First-principles data

Cs4BrCl3 in Cmmm | r2SCAN+rVV10 shifted to the HSE06 gap | optical absorption edge at 1 μm⁻¹ (direct transitions only) 5.97 eV | calculated E$_{onset}$ − E$_g$ 0.09 eV | optical absorption edge at 10 μm⁻¹ (direct transitions only) 6.47 eV | α$_{dir}$(589 nm) 0.00 per μm | ideal solar cell efficiency for a 0.5 μm thick absorber with direct absorption only 0.0 %
RbEuMnO3 in Cmcm | r2SCAN+U shifted to the HSE06 gap | refractive index extrapolated to infinite wavelength 2.09 | high-frequency relative permittivity 4.35 | long-wavelength birefringence 0.598 | birefringence Δn at 589 nm 1.676 | optical absorption edge at 1 μm⁻¹ (direct transitions only) 1.74 eV | calculated E$_{onset}$ − E$_g$ 0.00 eV